1. selenium [No. 152], -1.2% biaxial strain in the (0001) plane: revPBE+D3(BJ) (remark: without LO-TO splitting) highest Γ-point phonon frequency 202 cm-1 [experimental value: unstrained Se (trigonal, P3121): highest zone-centre phonon 237 cm⁻¹ (A1 Raman)]